DFT (PBEsol) gives delafossite CuScO2 (R-3m, rhombohedral) (ε_biax = +1.5% in the (11-20) plane, all other strains zero) (remark: without LO-TO splitting) a top zone-centre optical mode of 658 1/cm.
DFT (PBEsol) predicts that Nb2Zr2CN3 (P4mm, tetragonal) (remark: without LO-TO splitting) has a top zone-centre optical mode of 652 1/cm.